Simulation summary

According to r2SCAN meta-GGA, an O atom (neighbours Ga at 1.81 Å (which has 4 O), Ga at 1.82 Å (4 O), Zn at 2.00 Å (4 O); 2.37 Å from the defect) at an O vacancy (charge +2; the missing O was bonded to 1 In, 1 Ga and 1 Zn; nearest metals Zn at 2.0 Å, In at 2.3 Å, Ga at 2.5 Å, Zn at 3.1 Å and In at 3.3 Å) in a-InGaZnO4 obtained at a quenching rate of 270 K ps⁻¹ (remark: not checked against measurements; a learned potential made the glass; without the cell's charged background, about 0.2 eV higher per unit of positive charge; with the core hole its sign may differ) has a ΔE_B(O 1s, initial state) with respect to the pristine-film O average of 0.82 eV and an initial-state ΔBE(O 1s) vs. the same atom without the defect of 0.72 eV.